First-principles data

* NbW (space group #65): AM05 D(E) averaged from about 0.2 eV below to about 0.2 eV above E_F 0.666 states/eV per atom, average Fermi velocity 7.116 10⁵ m/s
* ordered W0.5Mo0.5Rh (space group #123): DFT (r2SCAN) D(E) averaged from about 0.2 eV below to about 0.2 eV above E_F 0.458 states/eV per atom, average Fermi velocity 7.390 10⁵ m/s, isotropically averaged Drude plasma energy 7.235 eV, ab-plane unscreened plasma frequency 7.538 eV, intraband plasma frequency ω_p (E ∥ c) 6.586 eV, product of resistivity and electron mean free path, averaged over directions 7.641 10⁻¹⁶ Ω m²
* Sc3Ga4Si2 (space group #189): DFT (LDA) D(E) averaged from about 0.2 eV below to about 0.2 eV above E_F 0.404 states/eV per atom
* CuSn2 (space group #225), keeping the PdSn2 lattice: vdW-DF2 (remark: doubtful) D(E) averaged from about 0.2 eV below to about 0.2 eV above E_F 0.657 states/eV per atom, average Fermi velocity 9.165 10⁵ m/s
* ZnRh2In (space group #225): DFT (r2SCAN) D(E) averaged from about 0.2 eV below to about 0.2 eV above E_F 0.309 states/eV per atom, average Fermi velocity 7.026 10⁵ m/s
* SrZn4Si3 (space group #123): mBEEF D(E) averaged from about 0.2 eV below to about 0.2 eV above E_F 0.211 states/eV per atom
* TiCoAgCu (space group #99): OFR2 D(E) averaged from about 0.2 eV below to about 0.2 eV above E_F 0.892 states/eV per atom, average Fermi velocity 2.298 10⁵ m/s
* CaAu2Si (space group #166): BEEF-vdW D(E) averaged from about 0.2 eV below to about 0.2 eV above E_F 0.400 states/eV per atom, average Fermi velocity 7.869 10⁵ m/s
* TiSnTe6 (space group #6): rVV10 D(E) averaged from about 0.2 eV below to about 0.2 eV above E_F 0.531 states/eV per atom
* LaIr3Pt2 (space group #191): DFT (r2SCAN) D(E) averaged from about 0.2 eV below to about 0.2 eV above E_F 0.767 states/eV per atom, isotropically averaged Drude plasma energy 4.985 eV, ab-plane unscreened plasma frequency 4.925 eV, intraband plasma frequency ω_p (E ∥ c) 5.103 eV, product of resistivity and electron mean free path, averaged over directions 10.07 10⁻¹⁶ Ω m², basal-plane ρλ 10.22 10⁻¹⁶ Ω m²
* Co4Ti3Mn (space group #229): vdW-DF-cx D(E) averaged from about 0.2 eV below to about 0.2 eV above E_F 0.929 states/eV per atom, degree of spin polarisation around E_F 1.60 %, highest spin moment of any atom 3.012 μ_B
* NiLi (space group #221): GW (G₀W₀@PBEsol) D(E) averaged from about 0.2 eV below to about 0.2 eV above E_F 1.337 states/eV per atom, average Fermi velocity 2.861 10⁵ m/s